Simulation summary

oxygen vacancy in amorphous Ga–Zn–O (Ga:Zn = 1:5) by HISS + transition-state theory with r2SCAN prefactors (remark: a learned potential made the glass; not checked against measurements) -> standard deviation over samples of the activation energy of the defect's diffusivity (charge +2, 100 to 400 °C) 0.13 eV
O2 on clean monoclinic WO3(001), adsorbed without dissociation, 0.92/nm² by r2SCAN+rVV10 -> deformation energy of the surface 0.01 eV, deformation energy of the adsorbate 0.00 eV, interaction energy of the deformed adsorbate and surface -0.30 eV, nonlocal dispersion term of the adsorption energy -0.14 eV, zero-point energy change on adsorption 0.03 eV, highest harmonic wavenumber of the adsorbate 1613 cm-1
tetragonal Hf0.5Zr0.5O2:Ga,P (P42/nmc, 6.25% Ga and 6.25% P relative to all cations), cell and ions relaxed to zero stress, single Hf14Zr14Ga2P2O64 SQS cell by r2SCAN+rVV10 (remark: the tetragonal cell is distorted, and is tetragonal only on average) -> volume per cation site 33.24 Å³
GaAs, Si_As-Se_As pair, Cs-symmetric defect, net charge 0 by RPBE at r2SCAN's lattice -> mean distance from Si to 4 Ga neighbours (for the defect's Si, 64-site cell, one k-point) 2.364 Å
CH3NH2* dissociation to CH2NH2* and H* on Mo/Si-terminated t-MoSi2(110) by optB88-vdW//rev-vdW-DF2 (remark: not checked against measurements) -> reaction energy (each species adsorbed separately) 0.48 eV
non-crystalline In–Ga–Zn oxide with [In]:[Ga]:[Zn] = 3:2:1, O atom (bonded to 2 In, 1 Ga and 1 Zn; 3.66 Å from the defect) at an O vacancy with two H 2.1 and 4.1 Å away (charge +2; as one H on metal and a hydroxyl; the missing O was bonded to 1 In and 2 Ga; the metals nearest to the vacant site are Ga at 2.4 Å, In at 2.5 Å, Ga at 2.6 Å, In at 3.2 Å and In at 3.3 Å) by DFT (r2SCAN) (remark: not checked against measurements; a learned potential made the glass; without the cell's charged background, about 0.2 eV higher per unit of positive charge; with the core hole its sign may differ) -> initial-state O 1s binding-energy shift (relative to its element's mean in the defect-free film) 0.82 eV, initial-state O 1s binding-energy shift (relative to the same atom without the defect) 0.28 eV
cleavage of TiF4* into TiF3* + F* on an Al3Ti(110) slab terminated by Al and pre-covered by 7.1 CH3 per nm², in-plane cell area 1.4 nm² by harmonic transition-state theory on rev-vdW-DF2 (remark: this method missed its lab check on clean surfaces' barriers; the layer has a lower arrangement that the search missed; counts from the reactant's rearranged layer; the top may be too high, as its layer is in a higher form than the reactant's; the search may have missed a lower arrangement of the layer; the layer is metastable; may be too fast, as any rise to the separated fragments isn't counted) -> log10 of the reaction probability per collision from the gas (300 °C, if the layer doesn't block it) -3.7
bare molybdenum (110) substrate, band of the symmetric Mo-F stretch of F bonded to three Mo (3 modes per cell) at the reacting site after the step WF4* → WF3* + F* (earlier: WF6 dissociates at its bond to F, then the fragment gives F to the face), in-plane cell area of 1.1 nm² by r2SCAN+rVV10 (remark: not checked against measurements; the product may have lower forms) -> infrared intensity (per cell, field normal to the surface) 8.2 km/mol
siloxane-terminated α-quartz SiO2(0001) surface, C atom (in C2H6N; bonded to 3 H and N; one of 2 alike) of the adsorbed product of the step SiMe3(NMe2) → SiMe3* + NMe2*, areal coverage of 0.70 per square nanometer by r2SCAN+rVV10 (remark: the product may have lower forms) -> shortest bond length C-H 1.08 Å, longest bond length C-H 1.10 Å, bond length C-N 1.46 Å, height above the adsorbate-free surface's top heavy atom 2.2 Å
water attack on the B-N bond of the boron nitride model cluster B(NH2)2-NHB(NH2)2, facilitated by H3PO4, in aqueous solution, associative pathway, 3 additional explicit waters, etchant concentration 1 mol/L by ωB97M-V/SMD//B3LYP-D4 (remark: this method missed its lab check; the change with temperature is unreliable; probably overstates the barrier, as another protonated group would leave first) -> Gibbs energy barrier at 80 °C (largest rise from the reactants or any minimum reached first) 66.1 kJ/mol, log10 of the Eyring rate per bond in s⁻¹ (80 °C, 1 mol/L of etchant) 3.1, Gibbs energy barrier at 160 °C (largest rise from the reactants or any minimum reached first) 66.7 kJ/mol, log10 of the Eyring rate per bond in s⁻¹ (160 °C, 1 mol/L of etchant) 4.9
cubic yttrium oxide, manganese at the yttrium position, charge -1, spin 5/2, on the Y site with 6 O at a mean 2.28 Å, about S6 symmetry, nucleus: Mn with 6 O at 2.30 Å, part of the defect and with the most spin by DD-PBE0 on HSE06 geometries -> net spin on the atom (in its Voronoi cell) 4.723 electrons
a regular Ge-Ge bond with added 2 F near the interface of nitrided GeO2 on Ge(001), 1.1 Å into the Ge from interface 2 by hybrid DFT (HSE06) (remark: one site in one model; includes a wider rearrangement of the stack; not checked against measurements) -> binding energy (positive if bound) relative to 2 free F atoms (charge +2 before and after) 7.47 eV
bare Co(0001) slab, C atom (in C2H5; bonded to 2 H and C, and to 3 Co of the surface; one of 2 alike) of the adsorbed product of the step ZnEt* → Zn* + Et* (earlier: ZnEt2 dissociates at its bond to Et), areal coverage of 1.19 per square nanometer by RPBE ΔSCF on r2SCAN+rVV10 geometries (remark: not checked against measurements; the product may have lower forms) -> core-level C 1s binding-energy shift (relative to C bonded to 3 H and C in gaseous ZnEt2, after adding the adsorbate-free surface's work function) -1.41 eV
C2H6 on clean Ta(110), adsorbed without dissociation, 0.81/nm² by vdW-DF2 (remark: the same calculation in r2SCAN+rVV10 missed its lab check) -> adsorption energy (negative if bound) -0.18 eV
amorphous In-Ga-Zn oxide (In:Ga:Zn = 5:1:3), O atom (bonded to 2 In and 1 Ga; 2.88 Å from the defect) at an O vacancy (charge 0; the missing O was bonded to 2 In, 1 Ga and 1 Zn; nearest metals In at 1.7 Å, In at 1.9 Å, Zn at 2.6 Å, Ga at 3.2 Å and Ga at 3.3 Å) by DFT (r2SCAN) (remark: not checked against measurements; a learned potential made the glass; with the core hole its sign may differ) -> initial-state O 1s binding-energy shift (relative to its element's mean in the defect-free film) 0.00 eV, initial-state O 1s binding-energy shift (relative to the same atom without the defect) -0.12 eV
IrSi in Pnma, vacancy-assisted Cr migration, Ir-substitutional, in a pair with V_Ir, axes chosen so that c > a > b by DFT (r2SCAN) (remark: not checked against measurements; activation energies built on it missed their lab check) -> migration barrier (along [010]) 3.18 eV, upper bound on the migration barrier (in all three dimensions) 3.21 eV, top of the highest hop in which the guest moves (above the lowest guest-vacancy pair) 3.18 eV
non-crystalline Si2N2O, reaction Si-N + CH3OH → Si-OCH3 + H-N of one molecule with one Si-N bond, product, representative 1.75 Å bond, attacked Si with 1 O + 3 N neighbours, leaving N with 3 Si neighbours at 87° and 134° to the bond by r2SCAN+rVV10 (remark: a learned potential made the glass; other bonds change too; the attacked bond doesn't fully break) -> Bader charge of the attacked Si 3.15 e, Bader charge of the leaving N -1.97 e, Bader charge of the molecule's O -1.37 e, Bader charge of the transferred H 0.47 e
c-In2O3, Ga_In-C_O pair, energetically preferred configuration in each charge state by DFT (r2SCAN) (remark: not checked against measurements) -> transition level above valence band (+3/+2) 1.46 eV, pressure coefficient of the transition level's height above the valence band (+3/+2) -15 meV/GPa, pressure coefficient of the transition level's depth below the conduction band (+3/+2) 49 meV/GPa
corundum (Al2O3), Zr_Al-Mg_Al pair, charge -1, spin 1/2, about C1 symmetry, nucleus: Al with 6 O at 1.78 to 2.00 Å, 3.62 Å from the atom with the most spin by r2SCAN on HSE06 geometries -> quadrupole coupling eQVzz/h of ²⁷Al -6.37 MHz, net spin on the atom (in its Voronoi cell) 0.005 electrons
Sn impurity at the Σ9 (221)[1-10] symmetric tilt grain boundary in face-centered cubic Rh, Rh substitutional site, 2.4 Å off the boundary plane, 1 solute/0.87 nm² by DFT (r2SCAN) (remark: this method missed its lab check) -> segregation energy from a substitutional site in bulk Rh (negative if bound) -0.15 eV
non-crystalline Si4O5N2, reaction Si-N + HCl → Si-Cl + H-N of one molecule with one Si-N bond, one typical 1.73 Å Si–N bond, bonded neighbours: 2 O and 2 N for the target Si, 3 Si for the outgoing N, whose back-bonds lie at 107° and 129° to the bond by r2SCAN+rVV10 (remark: barely checked against measurements; a learned potential made the glass; probably about 0.2 eV too low, to judge by coupled cluster on molecules; the attacked bond doesn't fully break) -> transition-state energy (relative to the free gas and the empty glass) 1.35 eV, activation barrier (from the molecule's lowest state beside the bond) 1.83 eV
Al-vacancy defect near the interface of pseudomorphically strained Al0.25Ga0.75N on GaN(0001), in Al0.25Ga0.75N, 6.1 Å from interface 2 (GaN (000-1), N face, against Al0.25Ga0.75N), 4 N neighbours by HISS (remark: one site in one model; the same calculation in HSE06 missed its lab check) -> transition level above valence band of GaN (0/-1) 1.61 eV, transition level above valence band of GaN (-1/-2) 2.16 eV, transition level above valence band of GaN (-2/-3) 2.51 eV
ordered Hf0.5Zr0.5O2 in Pc, Y_Zr-N_O pair, polar o-phase, alternating Hf/Zr (001) layers, q = +2, 3-coordinate O site, defect point group C1 by HSE06 at r2SCAN's lattice (remark: the structure may be metastable in r2SCAN) -> mean distance from N to 2 O neighbours (for the defect's N) 1.444 Å
otherwise H-passivated (110) surface of Si, band of the bend of SiH bonded to three Si (2 modes per cell) beside the reacting site before the step SnH4(g) → SnH3* + H* (at two bonded surface atoms (bare Si and bare Si)), in-plane cell area of 1.3 nm² by DFT (PBEsol) (remark: not checked against measurements; rough, from few k-points) -> infrared intensity (per cell, summed over both in-plane directions) 560 km/mol
reaction Hf(N(CH3)2)4* + H* → Hf(N(CH3)2)3* + HN(CH3)2* on Hf/N-terminated HfN(100) by optB88-vdW//rev-vdW-DF2 (remark: the same calculation in rev-vdW-DF2 missed its lab check; the saddle is only one stage's, and another may be higher; a lower minimum lies just before the saddle; DFT didn't follow the whole path) -> activation barrier from the separately adsorbed reactants 1.76 eV
step IrCl(CO)3* + B* → Ir(CO)3* + BCl* on Ir(111) with a preadsorbed B coverage of 21.3 nm⁻², in-plane cell area 1.03 nm² by optB88-vdW//rev-vdW-DF2 (remark: the same calculation in rev-vdW-DF2 missed its lab check on clean surfaces' barriers; the search may have missed a lower arrangement of the layer) -> energy of the transition state less that on the clean surface, both relative to the gas 1.69 eV
PtH(CH3)(cod)(g) + BH3(g) → PtH2(cod)(g) + BH2CH3(g), cod: 1,5-cyclooctadiene by r2SCAN-D4//ωB97X-D3(BJ) (remark: not checked against measurements) -> reaction enthalpy at 298 K -58.7 kJ/mol
an intermediate of the gas-phase ligand exchange Rh(EtCp)(chd) + AlH3 → RhH(chd) + AlH2(EtCp), singlet, with both the old and the new bonds; chd: 1,3-cyclohexadiene by PBE0-D3(BJ)//ωB97X-D3(BJ) (remark: not checked against measurements) -> enthalpy at 298 K relative to the separated reactants -85.7 kJ/mol
non-crystalline In–Ga–Zn oxide with [In]:[Ga]:[Zn] = 3:1:1, metal atom (of those within 4 Å) whose 1s level changes most at interstitial H (charge +1) by r2SCAN ΔSCF (remark: not checked against measurements; a learned potential made the glass; without the cell's charged background, about 0.2 eV higher per unit of positive charge; some sites include a lasting rearrangement of the glass) -> core-level Zn 2p binding-energy shift (relative to its element's mean in the defect-free film, mean over 6 sites where that is Zn) 0.34 eV, core-level Zn 2p binding-energy shift (relative to its element's mean in the defect-free film, lowest of 6 sites where that is Zn) 0.24 eV, core-level Zn 2p binding-energy shift (relative to its element's mean in the defect-free film, highest of 6 sites where that is Zn) 0.49 eV
β-Si3N4(0001) slab terminated by 6.0 NH2 and 6.0 NH per square nanometer of surface, surface N atom (bonded to H and Si, and to Si of the adsorbate; donating an H bond to N; level with the adsorbate-free surface's top heavy atom) beside the adsorbed product of the step N-H* + SiH3(NSi2H6) → N-SiH2(NSi2H6)* + H2, areal coverage of 0.67 per square nanometer by r2SCAN ΔSCF on r2SCAN+rVV10 geometries (remark: its lab check passed, but had no case like this; the product may have lower forms) -> core-level N 1s binding energy (from the vacuum level of the adsorbate-free surface, calibrated to one measured line) 401.46 eV, core-level N 1s binding-energy shift (relative to the substrate's own line) 1.04 eV, initial-state part of the N 1s shift (relative to the substrate's own line) 0.64 eV, final-state (screening) part of the N 1s shift (relative to the substrate's own line) 0.40 eV
nonstoichiometric perovskite SrZrO3 missing 1 Zr and 2 O per 8-formula-unit supercell, lowest-energy configuration found, zero stress, space group P1, pseudocubic axes with a ≤ b ≤ c by DFT (PBEsol) (remark: the same calculation in PBEsol on the r2SCAN+rVV10 structure missed its lab check; the perovskite cell is partly reconstructed) -> optical permittivity along a 4.17, optical permittivity along b 4.19, optical permittivity along c 4.15
non-crystalline In–Ga–Zn oxide with [In]:[Ga]:[Zn] = 4:2:3, Zn atom (with a share of the trapped electrons; neighbours O at 1.91, 1.98 and 2.33 Å; nearest metal Ga at 2.50 Å; 1.72 Å from the defect) at an O vacancy (charge 0; the missing O was bonded to 1 In, 1 Ga and 2 Zn; nearest metals Ga at 1.5 Å, Zn at 1.7 Å, Zn at 2.1 Å, In at 2.4 Å and Zn at 3.4 Å) by HSE06 ΔSCF on r2SCAN geometries (remark: not checked against measurements; a learned potential made the glass) -> core-level Zn 2p binding-energy shift (relative to its element's mean in the defect-free film) 0.37 eV